Simulation summary

According to HSE06 on r2SCAN geometries, an O atom (bonded to 1 In and 2 Ga; 2.48 Å from the defect) at interstitial H (charge -1; as a hydroxyl; nearest metals Ga at 2.5 Å, Ga at 2.6 Å, Zn at 2.6 Å, Ga at 2.8 Å and Zn at 2.9 Å) in amorphous InGaZnO4 generated with a cooling rate of 270 K/ps (remark: such values missed their lab check; a learned potential made the glass; it may ionize in a larger cell; metals trap two of the electrons, and in HSE06 such forms are almost never as stable as charge +1) has a C_Q (e²qQ/h) of ¹⁷O of 5.18 MHz. According to LAK on r2SCAN geometries, an O atom (bonded to 2 Ga and 1 Zn; 2.37 Å from the defect) at an O vacancy holding one H (charge -1; as H on metal; the missing O was bonded to 3 Ga; nearest metals Ga at 1.3 Å, Ga at 2.0 Å, Ga at 2.4 Å, Ga at 3.0 Å and Ga at 3.5 Å) in amorphous Ga-Zn oxide (Ga:Zn = 5:1) (remark: such values missed their lab check; a learned potential made the glass; metals trap two of the electrons, and in HSE06 such forms are almost never as stable as charge +1) has a C_Q (e²qQ/h) of ¹⁷O of 4.25 MHz. According to LAK on r2SCAN geometries, an O atom (bonded to 2 In and 1 Zn; 3.71 Å from the defect) at an O vacancy (charge +2; the missing O was bonded to 3 In; nearest metals In at 2.1 Å, In at 2.6 Å, In at 3.4 Å, In at 3.5 Å and In at 3.5 Å) in non-crystalline In-Zn oxide of metal composition In:Zn = 2:1 (remark: such values missed their lab check; a learned potential made the glass) has a C_Q (e²qQ/h) of ¹⁷O of 4.48 MHz. According to r²SCAN, an O atom (bonded to 3 In and 1 Zn; 3.57 Å from the defect) at interstitial H (charge +1; as a hydroxyl; nearest metals In at 2.7 Å, Ga at 2.7 Å, In at 2.7 Å, In at 2.8 Å and In at 2.9 Å) in non-crystalline In–Ga–Zn oxide with [In]:[Ga]:[Zn] = 4:1:1 (remark: such values missed their lab check; a learned potential made the glass) has a C_Q (e²qQ/h) of ¹⁷O of -1.77 MHz and an EFG asymmetry parameter η of 0.13. At the r²SCAN level, an O atom (bonded to 2 In and 2 Zn; 2.79 Å from the defect) at an O vacancy (charge +2; the missing O was bonded to 1 Ga and 3 Zn; nearest metals Ga at 2.1 Å, Zn at 2.2 Å, Zn at 2.3 Å, Zn at 2.7 Å and Zn at 3.2 Å) in amorphous In-Ga-Zn oxide (In:Ga:Zn = 2:1:2) (remark: such values missed their lab check; a learned potential made the glass; includes a lasting rearrangement of the glass) shows a C_Q (e²qQ/h) of ¹⁷O of -1.15 MHz and an EFG asymmetry parameter η of 0.80. At the HSE06 on r2SCAN geometries level, an O atom (neighbours Ga at 1.81 Å (which has 4 O), Ga at 1.92 Å (4 O), Ga at 1.94 Å (5 O); H at 2.26 Å; 2.26 Å from the defect) at an O vacancy holding one H (charge -1; as H on metal; the missing O was bonded to 3 Ga; nearest metals Ga at 1.3 Å, Ga at 1.8 Å, Ga at 2.5 Å, Ga at 3.0 Å and Ga at 3.1 Å) in am-Ga2O3 (remark: such values missed their lab check; a learned potential made the glass; metals trap two of the electrons, and in HSE06 such forms are almost never as stable as charge +1; the sign means little, as η is near 1) shows a C_Q (e²qQ/h) of ¹⁷O of -5.14 MHz and an EFG asymmetry parameter η of 1. At the HSE06 on r2SCAN geometries level, an O atom (bonded to 2 In and 2 Zn; 2.65 Å from the defect) at interstitial H (charge -1; as H on metal; nearest metals Zn at 1.6 Å, Zn at 1.6 Å, In at 2.7 Å, Zn at 3.1 Å and Zn at 3.2 Å) in non-crystalline In–Ga–Zn oxide with [In]:[Ga]:[Zn] = 1:3:6 (remark: such values missed their lab check; a learned potential made the glass; usually not the lowest form at this charge; includes a lasting rearrangement of the glass) shows a C_Q (e²qQ/h) of ¹⁷O of -2.88 MHz. At the LAK on r2SCAN geometries level, an O atom (bonded to 2 Ga and 1 Zn; 2.97 Å from the defect) at interstitial H (charge -1; as H on metal; nearest metals Zn at 1.7 Å, Zn at 2.1 Å, Ga at 2.5 Å, In at 3.2 Å and Zn at 3.4 Å) in amorphous In-Ga-Zn oxide (In:Ga:Zn = 1:3:2) (remark: such values missed their lab check; a learned potential made the glass; usually not the lowest form at this charge) shows a C_Q (e²qQ/h) of ¹⁷O of 4.16 MHz. At the LAK on r2SCAN geometries level, an O atom (bonded to 1 In and 2 Ga at 1.81 to 2.32 Å) in non-crystalline In-Ga oxide of metal composition In:Ga = 1:5 (quenched, defect-free, sample ID 1) (remark: such values missed their lab check; a learned potential made the glass) shows a C_Q (e²qQ/h) of ¹⁷O of 4.69 MHz. According to HSE06 on r2SCAN geometries, an O atom (bonded to 1 In and 3 Zn; 2.98 Å from the defect) at interstitial H (charge -1; as a hydroxyl; nearest metals Zn at 2.4 Å, Zn at 2.6 Å, In at 2.7 Å, In at 2.7 Å and Zn at 2.8 Å) in non-crystalline In–Ga–Zn oxide with [In]:[Ga]:[Zn] = 2:1:3 (remark: such values missed their lab check; a learned potential made the glass; it may ionize in a larger cell; metals trap two of the electrons, and in HSE06 such forms are almost never as stable as charge +1; includes a lasting rearrangement of the glass) has a C_Q (e²qQ/h) of ¹⁷O of 2.82 MHz. At the r²SCAN level, an O atom (bonded to 2 In and 1 Ga; 3.12 Å from the defect) at an O vacancy (charge 0; the missing O was bonded to 3 In and 1 Ga; nearest metals Ga at 1.7 Å, In at 2.0 Å, In at 2.5 Å, In at 2.7 Å and In at 3.2 Å) in non-crystalline In-Ga oxide of metal composition In:Ga = 1:1 (remark: such values missed their lab check; a learned potential made the glass; it may ionize in a larger cell) shows a C_Q (e²qQ/h) of ¹⁷O of 5.71 MHz and an EFG asymmetry parameter η of 0.66. At the HSE06 on r2SCAN geometries level, an O atom (bonded to 4 In; 3.60 Å from the defect) at interstitial H (charge +1; as a hydroxyl; nearest metals Ga at 2.5 Å, In at 2.7 Å, Ga at 2.9 Å, Ga at 3.2 Å and In at 3.2 Å) in non-crystalline In-Ga oxide of metal composition In:Ga = 3:1 (remark: such values missed their lab check; a learned potential made the glass) shows a C_Q (e²qQ/h) of ¹⁷O of 3.02 MHz. According to HSE06 on r2SCAN geometries, an O atom (bonded to 1 Ga and 2 Zn; 3.40 Å from the defect) at an O vacancy (charge 0; the missing O was bonded to 2 In and 1 Ga; nearest metals In at 2.0 Å, In at 2.4 Å, Ga at 2.6 Å, Zn at 3.1 Å and In at 3.8 Å) in non-crystalline In–Ga–Zn oxide with [In]:[Ga]:[Zn] = 1:1:2 (remark: such values missed their lab check; a learned potential made the glass) has a C_Q (e²qQ/h) of ¹⁷O of 4.66 MHz. At the r²SCAN level, an O atom (bonded to 2 In and 1 Ga; 2.82 Å from the defect) at an O vacancy (charge +2; the missing O was bonded to 2 In and 2 Ga; nearest metals Ga at 2.2 Å, In at 2.6 Å, In at 2.7 Å, Ga at 2.7 Å and Ga at 3.4 Å) in non-crystalline In-Ga oxide of metal composition In:Ga = 2:1 (remark: such values missed their lab check; a learned potential made the glass; the sign means little, as η is near 1) shows a C_Q (e²qQ/h) of ¹⁷O of 3.56 MHz and an EFG asymmetry parameter η of 0.92. At the r2SCAN with semicore states level, an O atom (bonded to 3 In and 1 Ga at 1.89 to 2.23 Å) in non-crystalline In–Ga–Zn oxide with [In]:[Ga]:[Zn] = 10:1:1 (quenched, defect-free, sample ID 2) (remark: such values missed their lab check; a learned potential made the glass; the sign means little, as η is near 1) shows a C_Q (e²qQ/h) of ¹⁷O of -1.68 MHz. According to r²SCAN, an O atom (bonded to 1 In and 2 Ga; 3.23 Å from the defect) at an O vacancy (charge +2; the missing O was bonded to 1 In and 2 Ga; nearest metals Ga at 2.1 Å, Ga at 2.3 Å, Ga at 2.5 Å, In at 2.9 Å and Ga at 2.9 Å) in non-crystalline In–Ga–Zn oxide with [In]:[Ga]:[Zn] = 1:4:1 (remark: such values missed their lab check; a learned potential made the glass) has a C_Q (e²qQ/h) of ¹⁷O of 5.78 MHz and an EFG asymmetry parameter η of 0.39. According to LAK on r2SCAN geometries, an O atom (bonded to 2 Ga and 1 Zn at 1.86 to 1.97 Å) in amorphous In-Ga-Zn oxide (In:Ga:Zn = 2:2:1) (defect-free, quenched sample 6) (remark: such values missed their lab check; a learned potential made the glass) has a C_Q (e²qQ/h) of ¹⁷O of 4.83 MHz. At the LAK on r2SCAN geometries level, an O atom (bonded to 4 In; 3.23 Å from the defect) at an O vacancy holding two H (charge 0; as two H on metals; the missing O was bonded to 4 In; nearest metals In at 2.0 Å, In at 2.1 Å, In at 2.9 Å, In at 3.2 Å and In at 3.6 Å) in am-In2O3 (remark: such values missed their lab check; a learned potential made the glass; the structure isn't a minimum in HSE06) shows a C_Q (e²qQ/h) of ¹⁷O of 2.25 MHz. At the r2SCAN with semicore states level, an O atom (bonded to 1 In and 2 Ga at 1.85 to 2.16 Å) in non-crystalline In–Ga–Zn oxide with [In]:[Ga]:[Zn] = 2:1:1 (quenched, defect-free, sample ID 5) (remark: such values missed their lab check; a learned potential made the glass; the sign means little, as η is near 1) shows a C_Q (e²qQ/h) of ¹⁷O of 5.18 MHz. According to LAK on r2SCAN geometries, an O atom (bonded to 3 In and 1 Zn; 3.21 Å from the defect) at an O vacancy (charge +2; the missing O was bonded to 1 In, 1 Ga and 1 Zn; nearest metals In at 2.2 Å, Zn at 2.3 Å, Ga at 2.8 Å, Zn at 3.1 Å and Zn at 3.4 Å) in non-crystalline In–Ga–Zn oxide with [In]:[Ga]:[Zn] = 1:1:4 (remark: such values missed their lab check; a learned potential made the glass) has a C_Q (e²qQ/h) of ¹⁷O of 1.64 MHz.